First-principles data

Calculations on the antipolar Pbca phase of HfO2 with 6.25% Sn substitution on the cation sublattice (film constrained in plane to the (111) net of the polar phase, biaxially strained by +2%, own lowest-energy orientation, alloy modeled by one Hf30Sn2O64 SQS) with GGA-PBEsol (remark: not checked against measurements) yield an energy relative to the polar Pca21 film of 0.0 meV per formula unit.
Calculations on monoclinic P21/c HfO2 co-doped with La (6.25%) and Nb (6.25%) on the cation sublattice (film constrained in plane to the (001) net of the polar phase, biaxially strained by +2%, own lowest-energy orientation, alloy modeled by one Hf28La2Nb2O64 SQS) with GGA-PBEsol (remark: not checked against measurements) yield an energy relative to the polar Pca21 film of -70.6 meV per formula unit.
Calculations on the antipolar Pbca phase of Hf0.5Zr0.5O2 with Al and Ta substituted on 6.25% and 6.25% of the cation sites, respectively (film constrained in plane to the (001) net of the polar phase, biaxially strained by 0%, own lowest-energy orientation, alloy modeled by one Hf14Zr14Al2Ta2O64 SQS) with LDA (remark: not checked against measurements) yield an energy relative to the polar Pca21 film of 4.9 meV per formula unit.
Calculations on the antipolar Pbca phase of HfO2 with Y and Ta substituted on 6.25% and 6.25% of the cation sites, respectively (film constrained in plane to the (001) net of the polar phase, biaxially strained by +2%, own lowest-energy orientation, alloy modeled by one Hf28Y2Ta2O64 SQS) with GGA-PBEsol (remark: not checked against measurements) yield an energy relative to the polar Pca21 film of -21.3 meV per formula unit.
Calculations on cerium-doped Hf0.5Zr0.5O2 in the polar Pca2_1 phase, Ce on 12.5% of cation sites (film constrained in plane to the (001) net of the polar phase, biaxially strained by -2%, own lowest-energy orientation, alloy modeled by one Hf14Zr14Ce4O64 SQS) with r²SCAN (remark: not checked against measurements) yield an energy relative to the polar Pca21 film of -23.0 meV per formula unit.
With HSE06 on r²SCAN+rVV10 geometries, we obtain for antipolar o-HfO2 (Pbca) with 6.25% Gd cation substitution compensated by 1.56% vacancies on the O sublattice (film constrained in plane to the (001) net of the polar phase, biaxially strained by +2%, own lowest-energy orientation, alloy modeled by one Hf30Gd2O63 SQS) (remark: not checked against measurements) an energy relative to the polar Pca21 film of -13.3 meV per formula unit.
With GGA-PBEsol, we obtain for the polar Pca2₁ phase of Hf0.5Zr0.5O2 with 6.25 cat.% Ca and compensating vacancies on 3.12% of O sites (film constrained in plane to the (001) net of the polar phase, biaxially strained by 0%, own lowest-energy orientation, alloy modeled by one Hf15Zr15Ca2O62 SQS) (remark: not checked against measurements) an energy relative to the polar Pca21 film of 0.0 meV per formula unit.
With r²SCAN, we obtain for Ce-doped t-HfO2 (P42/nmc, 12.5% Ce on cation sites) (film constrained in plane to the (001) net of the polar phase, biaxially strained by 0%, own lowest-energy orientation, alloy modeled by one Hf28Ce4O64 SQS) (remark: the same calculation in r2SCAN+rVV10 missed its lab check; the tetragonal cell is distorted, and is tetragonal only on average) an energy relative to the polar Pca21 film of 52.9 meV per formula unit.
With HSE06 on r²SCAN+rVV10 geometries, we obtain for non-polar orthorhombic (Pbcn) HfO2 with N on 3.12% of the anion sites and compensating vacancies on 1.56% of the O sites (lattice-matched to the (001) plane of the polar phase at -2% biaxial strain, in its own lowest-energy orientation, Hf32O61N2 supercell) (remark: not checked against measurements) an energy relative to the polar Pca21 film of -8.8 meV per formula unit.
With HSE06 on r²SCAN+rVV10 geometries, we obtain for monoclinic (P21/c) Hf0.5Zr0.5O2 with Lu on 6.25% of the cation sites and compensating vacancies on 1.56% of the O sites (clamped to the polar phase's (001) plane at -2% biaxial strain, in its own lowest orientation, one quasi-random Hf15Zr15Lu2O63 cell) (remark: not checked against measurements) an energy relative to the polar Pca21 film of -43.0 meV per formula unit.
Calculations on polar orthorhombic (Pca21) ZrO2 with In on 6.25% of the cation sites and compensating vacancies on 1.56% of the O sites (clamped to the polar phase's (111) plane at 0% biaxial strain, in its own lowest orientation, one quasi-random Zr30In2O63 cell) with LDA (remark: not checked against measurements) yield an energy relative to the polar Pca21 film of 0.0 meV per formula unit.
Calculations on antipolar orthorhombic (Pbca) Hf0.5Zr0.5O2 (clamped to the polar phase's (101) plane at -3% biaxial strain, in its own lowest orientation, one quasi-random Hf16Zr16O64 cell) with HSE06 on r²SCAN+rVV10 geometries (remark: not checked against measurements) yield an energy relative to the polar Pca21 film of -26.1 meV per formula unit.
With HSE06 on r²SCAN+rVV10 geometries, we obtain for monoclinic HfO2, space group P21/c, doped with indium (6.25% of cation sites) and containing 1.56% compensating oxygen vacancies (film constrained in plane to the (001) net of the polar phase, biaxially strained by +2%, own lowest-energy orientation, alloy modeled by one Hf30In2O63 SQS) (remark: not checked against measurements) an energy relative to the polar Pca21 film of -93.0 meV per formula unit.
Calculations on monoclinic HfO2, space group P21/c, doped with lanthanum (6.25% of cation sites) and containing 1.56% compensating oxygen vacancies (film constrained in plane to the (111) net of the polar phase, biaxially strained by -3%, own lowest-energy orientation, alloy modeled by one Hf30La2O63 SQS) with r²SCAN+rVV10 (remark: not checked against measurements) yield an energy relative to the polar Pca21 film of 22.0 meV per formula unit.
With LDA, we obtain for monoclinic Hf0.5Zr0.5O2, space group P21/c, doped with erbium (6.25% of cation sites) and containing 1.56% compensating oxygen vacancies (film constrained in plane to the (001) net of the polar phase, biaxially strained by -2%, own lowest-energy orientation, alloy modeled by one Hf15Zr15Er2O63 SQS) (remark: not checked against measurements) an energy relative to the polar Pca21 film of -16.8 meV per formula unit.
With LDA, we obtain for polar orthorhombic (Pca21) HfO2 with Ce on 6.25% of the cation sites (clamped to the polar phase's (001) plane at +3% biaxial strain, in its own lowest orientation, one quasi-random Hf30Ce2O64 cell) (remark: not checked against measurements) an energy relative to the polar Pca21 film of -20.4 meV per formula unit.
Calculations on the antipolar Pbca phase of Hf0.5Zr0.5O2 with La and Ta substituted on 6.25% and 6.25% of the cation sites, respectively (film constrained in plane to the (001) net of the polar phase, biaxially strained by 0%, own lowest-energy orientation, alloy modeled by one Hf14Zr14La2Ta2O64 SQS) with GGA-PBEsol (remark: not checked against measurements) yield an energy relative to the polar Pca21 film of -11.7 meV per formula unit.
Calculations on monoclinic P21/c ZrO2 co-doped with Y (6.25%) and Nb (6.25%) on the cation sublattice (film constrained in plane to the (001) net of the polar phase, biaxially strained by +2%, own lowest-energy orientation, alloy modeled by one Zr28Y2Nb2O64 SQS) with LDA (remark: not checked against measurements) yield an energy relative to the polar Pca21 film of -64.4 meV per formula unit.
With HSE06 on r²SCAN+rVV10 geometries, we obtain for Sn-doped t-ZrO2 (P42/nmc, 6.25% Sn on cation sites) (film constrained in plane to the (001) net of the polar phase, biaxially strained by -2%, own lowest-energy orientation, alloy modeled by one Zr30Sn2O64 SQS) (remark: the same calculation in r2SCAN+rVV10 missed its lab check) an energy relative to the polar Pca21 film of 22.8 meV per formula unit.
Calculations on tetragonal (P42/nmc) Hf0.5Zr0.5O2 with Ti on 12.5% of the cation sites (clamped to the polar phase's (111) plane at +2% biaxial strain, in its own lowest orientation, one quasi-random Hf14Zr14Ti4O64 cell) with r²SCAN+rVV10 (remark: this method missed its lab check; the tetragonal cell is distorted, and is tetragonal only on average) yield an energy relative to the polar Pca21 film of 8.4 meV per formula unit.
With GGA-PBEsol, we obtain for antipolar o-HfO2 (Pbca) with 12.5% Al cation substitution compensated by 3.12% vacancies on the O sublattice (film constrained in plane to the (111) net of the polar phase, biaxially strained by 0%, own lowest-energy orientation, alloy modeled by one Hf28Al4O62 SQS) (remark: not checked against measurements; a more distorted form of the stress-free polar phase is lower) an energy relative to the polar Pca21 film of 3.3 meV per formula unit.
Calculations on monoclinic Hf0.5Zr0.5O2, space group P21/c, doped with aluminum (6.25% of cation sites) and containing 1.56% compensating oxygen vacancies (film constrained in plane to the (001) net of the polar phase, biaxially strained by +1%, own lowest-energy orientation, alloy modeled by one Hf15Zr15Al2O63 SQS) with r²SCAN+rVV10 (remark: not checked against measurements) yield an energy relative to the polar Pca21 film of -32.9 meV per formula unit.
Calculations on monoclinic ZrO2, space group P21/c, doped with erbium (6.25% of cation sites) and containing 1.56% compensating oxygen vacancies (film constrained in plane to the (001) net of the polar phase, biaxially strained by -2%, own lowest-energy orientation, alloy modeled by one Zr30Er2O63 SQS) with LDA (remark: not checked against measurements) yield an energy relative to the polar Pca21 film of -13.2 meV per formula unit.
Calculations on monoclinic HfO2, space group P21/c, doped with barium (6.25% of cation sites) and containing 3.12% compensating oxygen vacancies (film constrained in plane to the (111) net of the polar phase, biaxially strained by 0%, own lowest-energy orientation, alloy modeled by one Hf30Ba2O62 SQS) with r²SCAN (remark: not checked against measurements; the monoclinic phase is strongly distorted) yield an energy relative to the polar Pca21 film of 5.2 meV per formula unit.
With r²SCAN+rVV10, we obtain for the polar Pca2₁ phase of ZrO2 with 6.25 cat.% Lu and compensating vacancies on 1.56% of O sites (film constrained in plane to the (111) net of the polar phase, biaxially strained by -2%, own lowest-energy orientation, alloy modeled by one Zr30Lu2O63 SQS) (remark: not checked against measurements) an energy relative to the polar Pca21 film of -0.7 meV per formula unit.
Calculations on monoclinic (P21/c) ZrO2 with uncompensated vacancies on 1.56% of the O sites (clamped to the polar phase's (111) plane at +2% biaxial strain, in its own lowest orientation, Zr32O63 cell) with r²SCAN (remark: not checked against measurements) yield an energy relative to the polar Pca21 film of -13.7 meV per formula unit.
With r²SCAN, we obtain for the polar Pca2₁ phase of ZrO2 with 3.12 cat.% Be and compensating vacancies on 1.56% of O sites (film constrained in plane to the (001) net of the polar phase, biaxially strained by -2%, own lowest-energy orientation, alloy modeled by one Zr31BeO63 SQS) (remark: not checked against measurements) an energy relative to the polar Pca21 film of -17.7 meV per formula unit.
Calculations on ZrO2 in the tetragonal P42/nmc structure with La replacing 12.5% of the cations, charge-balanced by vacancies on 3.12% of the O sites (film constrained in plane to the (001) net of the polar phase, biaxially strained by 0%, own lowest-energy orientation, alloy modeled by one Zr28La4O62 SQS) with r²SCAN (remark: the same calculation in r2SCAN+rVV10 missed its lab check; the polar phase is strongly distorted; the tetragonal cell has distorted in this method) yield an energy relative to the polar Pca21 film of -25.5 meV per formula unit.
Calculations on antipolar o-ZrO2 (Pbca) with 6.25% La cation substitution compensated by 1.56% vacancies on the O sublattice (film constrained in plane to the (001) net of the polar phase, biaxially strained by 0%, own lowest-energy orientation, alloy modeled by one Zr30La2O63 SQS) with r²SCAN (remark: not checked against measurements) yield an energy relative to the polar Pca21 film of -1.1 meV per formula unit.
With r²SCAN, we obtain for monoclinic Hf0.5Zr0.5O2, space group P21/c, doped with magnesium (6.25% of cation sites) and containing 3.12% compensating oxygen vacancies (film constrained in plane to the (001) net of the polar phase, biaxially strained by 0%, own lowest-energy orientation, alloy modeled by one Hf15Zr15Mg2O62 SQS) (remark: not checked against measurements) an energy relative to the polar Pca21 film of -46.1 meV per formula unit.
With r²SCAN+rVV10, we obtain for the polar Pca2₁ phase of Hf0.5Zr0.5O2 with 6.25 cat.% Sr and compensating vacancies on 3.12% of O sites (film constrained in plane to the (111) net of the polar phase, biaxially strained by 0%, own lowest-energy orientation, alloy modeled by one Hf15Zr15Sr2O62 SQS) (remark: not checked against measurements) an energy relative to the polar Pca21 film of 0.0 meV per formula unit.
Calculations on polar o-Hf0.5Zr0.5O2 co-doped on the cation sublattice with Y (6.25%) and Ta (6.25%) (film constrained in plane to the (001) net of the polar phase, biaxially strained by -2%, own lowest-energy orientation, alloy modeled by one Hf14Zr14Y2Ta2O64 SQS) with LDA (remark: not checked against measurements) yield an energy relative to the polar Pca21 film of -23.9 meV per formula unit.